NbTe3 (Cmcm) by r2SCAN+rVV10 → mean net atomic charge of Nb from Bader analysis 1.24 e, mean net atomic charge of Te from Bader analysis -0.41 e
RuMoTi2 (P4/mmm) by DFT-r2SCAN → electric field gradient V_zz at Ti 0.16 ×10²¹ V/m², η_Q(Ti) 0.00, magnitude of the Ti quadrupole coupling constant 0.966 MHz, highest Ti NQR frequency 0.207 MHz, electric field gradient V_zz at Mo 2.36 ×10²¹ V/m², η_Q(Mo) 0.00
Sc5CsS8 (C2/m) by DFT-r2SCAN → calculated E_g^dir 2.06 eV
C6H4N2O5 (P212121) by r2SCAN+rVV10 → splitting of the top two valence bands 0.00 eV